Calculated properties

| formula | space group | case | theory | work function [eV] | experiment |
|---|---|---|---|---|---|
| Rh2InGa | P4/mmm | (103) surface | r²SCAN | 4.57 | - |
| half-Heusler PdMgSb | - | (100) slab | r2SCAN+rVV10 | 4.35 | - |
| CuSr2Si3 | No. 69 | (110) slab | r²SCAN | 3.16 | - |
| FeY3Ge3 | No. 12 | (20-1) slab | r²SCAN | 2.62 | - |
| Ni2NbB2 | No. 59 | (110) slab | r²SCAN | 4.63 | - |
| Ni3Zr2 | No. 63 | (010) slab, non-spin-polarized | r²SCAN | 3.82 | - |
| Y3GeN2 | No. 12 | (201) slab | r²SCAN | 2.34 | - |
| hcp Lu | - | (11-20) slab | r²SCAN | 3.16 | Lu (hcp, P63/mmc): work function 3.3 eV |